DFT results

r2SCAN+rVV10 run on boron phosphide stacked AbA Ca on WSSe whose Se, W and S planes run from the bottom up, stacking listed bottom to top, anions in uppercase, layers strained to a common in-plane lattice constant (remark: not checked against measurements) finished: energy relative to AbA Bc stacking = 35.24 meV per unit cell, interlayer spacing d (between the facing atomic planes) = 3.621 Å, electrostatic potential jump from the vacuum below to the vacuum above = -594.3 mV, rigid-layer LBM frequency = 48.6 cm⁻¹, areal density of electrons transferred from the bottom to the top layer = -5.33 ×10¹² cm⁻²